r2SCAN ΔSCF on r2SCAN+rVV10 geometries predicts that a C atom (bonded to O and W; one of 6 alike) of intact adsorbed W(CO)6 on bare anatase TiO2(101) (coverage 0.86 per nm²) (remark: its lab check passed, but had no case like this) has a core-level C 1s binding energy (from the vacuum level of the adsorbate-free surface, calibrated to one measured line) of 293.22 eV. r2SCAN ΔSCF on r2SCAN+rVV10 geometries predicts that a C atom (in a molecule with no bond to the surface; bonded to 3 H and O) of intact adsorbed Hf(MeCp)2Me(OMe) on hydroxylated α-Al2O3(0001) termination with 15.3 μ-OH/nm² (0.73 nm⁻² coverage) (remark: its lab check passed, but had no case like this) has a core-level C 1s binding energy (from the vacuum level of the adsorbate-free surface, calibrated to one measured line) of 290.60 eV. r2SCAN ΔSCF on r2SCAN+rVV10 geometries gives a C atom (in C4H11O3Si; bonded to 2 H, O and C; one of 2 alike) of the adsorbed product of the step O-Si(OEt)3* + H2O → O-Si(OH)(OEt)2* + EtOH (earlier: Si(OEt)4 binds at O-H and loses OEt as EtOH) on OH-terminated m-HfO2(-111) (terminal OH: 2.3 nm⁻², bridging OH: 2.3 nm⁻²) (0.76 nm⁻² coverage) (remark: its lab check passed, but had no case like this; the product may have lower forms) a core-level C 1s binding energy (from the vacuum level of the adsorbate-free surface, calibrated to one measured line) of 291.22 eV. r2SCAN ΔSCF on r2SCAN+rVV10 geometries predicts that a C atom (bonded to H, N and C; C-N 1.35 Å, C-C 1.38 Å) of intact adsorbed pyridine on AlN (0001) face with adsorbed fluorine (F/top-layer Al atomic ratio = 0.75) (1.00 nm⁻² coverage) (remark: its lab check passed, but had no case like this; the slab has an unscreened polarization field; the slab's own field lowers the top's lines by roughly 0.55 eV against the substrate's; a bond of the surface opens) has a core-level C 1s binding energy (from the vacuum level of the adsorbate-free surface, calibrated to one measured line) of 291.49 eV. HSE06 ΔSCF on r2SCAN+rVV10 geometries predicts that a C atom (in a molecule with no bond to the surface; bonded to N and 2 C; C-N 1.35 Å, C-C 1.39 to 1.41 Å) of intact adsorbed benzotriazole on β-Si3N4(0001) surface with 6.0 NH2 and 6.0 NH groups per nm² (0.67 nm⁻² coverage) (remark: its lab check passed, but had no case like this) has a core-level C 1s binding energy (from the vacuum level of the adsorbate-free surface, calibrated to one measured line) of 290.11 eV. r2SCAN ΔSCF on r2SCAN+rVV10 geometries gives a C atom (in C5H5MgO3; bonded to H and 2 C; C-C 1.34 to 1.47 Å) of the adsorbed product of the step O-Mg(C5H5)* + O3 → O-Mg(C5H5O3)* (earlier: MgCp2 binds at O-H and loses Cp as CpH) on α-cristobalite SiO2(101) with 4.9 single silanols per nm² (coverage 0.61 per nm²) (remark: its lab check passed, but had no case like this; the product may have lower forms) a core-level C 1s binding energy (from the vacuum level of the adsorbate-free surface, calibrated to one measured line) of 289.43 eV. PBEsol ΔSCF on r2SCAN+rVV10 geometries predicts that a C atom (in a molecule with no bond to the surface; bonded to 2 O and C) of intact adsorbed CF3COOH on Si(100)(2×1) with 0.5 ML OH and 0.5 ML H paired on each dimer, with OH confined to one side of the row (0.85 nm⁻² coverage) (remark: the surface is metastable, as it has a lower form; at best metastable, as a reacted form is lower; less sure, as electrons probably drifted into a level that the hole pulls down; a charge-transfer final state, so the main line may lie higher) has a core-level C 1s binding energy (from the vacuum level of the adsorbate-free surface, calibrated to one measured line) of 292.98 eV.